[DFT (PBEsol)] Fe3 Ni2 Pt1 (P3m1), fixed Ru3PtNi2 cell: mean nearest-neighbour distance = 2.555 angstrom, mean distance d_avg of the 12 nearest atoms from the Fe site = 2.633 angstrom
[PET-MAD-S 1.6 (machine-learned potential)] Be1 Cu2 Te4 Ti1 (I-4): lowest ω_opt(Γ) (< 0 if imaginary) = 53.86 cm^-1
[SevenNet-l3i5 (machine-learned potential)] Co1 Fe1 Mn1 Pd1 (I-4m2) (remark: not the ground state): lowest ω_opt(Γ) (< 0 if imaginary) = 97.51 cm^-1
[DFT (PBEsol)] Cd1 La1 O1 P1 (R-3m): calculated minimum direct band gap = 1.373 eV
[DFT-LDA] LiVTe2 (P-6m2) (remark: doubtful: it includes the strain energy of another functional's geometry): formation energy from the elements = -0.41 eV atom⁻¹
[DFT (PBEsol)] Cu2 Ge1 Se4 Sr1 (P3_221): formation energy from the elements = -0.68 eV atom⁻¹
[DFT (PBEsol)] Al1 Cu1 Pt2 (Pmmm): longitudinal sound velocity v_l (polycrystalline) = 4.760 km/s, polycrystalline transverse sound velocity = 2.392 km/s, elastic Debye temperature θ_D = 334.5 K
[PET-OMat-S (machine-learned potential)] Cu2 H4 Rb1 Tl1 (F-43m): compression modulus = 55 GPa
[HSE06+D3] C4H5N3Se (P-1), at 4.5 GPa: calculated band gap E_g = 4.08 eV
[r2SCAN meta-GGA] As1 H1 Sr1 (R3m), +0.75% biaxial strain parallel to (0001): average volume per atom = 22.6 Å3/atom
[SevenNet-l3i5 (machine-learned potential)] Br1 F3 Pd1 Tl2 (Amm2) (remark: without LO-TO splitting): top zone-centre optical mode = 435 cm^-1
[vdW-DF-cx] Au1 Lu1 Pd3 (P1): D(E) averaged from about 0.4 eV below to about 0.4 eV above E_F = 0.515 states/eV per atom